Computed values

Q: What does HSE give for the (11-20) surface of MgLu2TiO6 (R-3) (5.4 Å film)?
A: The ionization energy is 7.16 eV.

Q: What does DFT-LDA give for the (110) surface of NbN (I41md) (5.1 Å film)?
A: The ionization energy is 3.34 eV.